{"compound": "gaseous SiMe2Et", "system": "name: ethyldimethylsilicon", "method": "B2GP-PLYP-D3(BJ)//ωB97X-D3(BJ)", "electron affinity (adiabatic) [eV]": 0.82}